Formula  Space group  Case  Method  Formation energy from the elements [eV/atom]  experiment
CdLi4N2  #71  -  DFT (r2SCAN)  -0.30  -
MnCs2BrCl4  #123  -  r2SCAN+U+rVV10  -1.77  -
(AsCl3)(BrCl)  P1  -  r2SCAN+D4  -0.60  -
CsK2Ag3Sb2  R-3m  -  hybrid DFT (HSE06)  -0.43  -
BOF  Pnma  -  r2SCAN+D4  -2.76  B3O3F3 (phase not stated): formation enthalpy = -2454 kJ/mol (298.15 K, solution calorimetry)
Zn2Cu2Ca3P4  #164  -  r2SCAN+rVV10  -0.93  -
Hf2V3Cr  R-3m  -  DFT-PBE  -0.02  -
OsNa4O5  #87  -  DFT (r2SCAN)  -1.53  -
ScWC2  I41/amd  -  DFT (r2SCAN)  -0.44  -
LaC2  #205  -  DFT-PBE  0.06  LaC2 (I4/mmm): formation enthalpy = -17 kcal/mol (298 K)
Ni4UB  #191  -  DFT (r2SCAN)  -0.34  -
RuCoO4  #109  -  DFT (r2SCAN)  -1.18  -
H2POI3  #8  -  optB86b-vdW  -0.41  -
PtLi2  #225  -  DFT (r2SCAN)  -0.23  -
ScCuS2  #156  -  HSEsol  -1.53  -
CdVO3  Pnma  -  DFT (r2SCAN)  -2.13  -
W2NaRb2CsO8  #164  -  DFT (r2SCAN)  -2.37  -
Fe4Cs7Te8  #35  -  DFT-PBE  -0.67  -
SnPtLa  #194  -  DFT (r2SCAN)  -1.07  -
W5LuB4  #59  no spin  DFT (r2SCAN)  -0.39  -
Na2NiVCl6  R3  -  r2SCAN+U  -1.58  -
BiCsF6  #225  -  DFT-PBE  -2.23  -
CdBiO2F  #11  -  DFT (r2SCAN)  -1.65  -
InNaRb2P2  #72  -  DFT (r2SCAN)  -0.58  -
HgPtCs2  #225  -  DFT (r2SCAN)  -0.06  -
Sn2MgAs2  #166  -  DFT (r2SCAN)  -0.26  -
MnMoN2  R3m  -  DFT (r2SCAN)  -0.64  -
Sn2Pt2TaSc  #122  -  r2SCAN+rVV10  -0.93  -
γ-LiBO2  -  -  DFT-PBEsol  -2.47  LiBO2 (P21/c): formation enthalpy = -1032.2 kJ/mol, or -2.6745 eV/atom (298.15 K)
TiCr2CdO6  #146  -  r2SCAN+U  -2.42  -
AgCs2Cl4  #11  -  hybrid DFT (HSE06)  -1.35  -
Si2H3  #64  -  DFT-PBE  0.01  -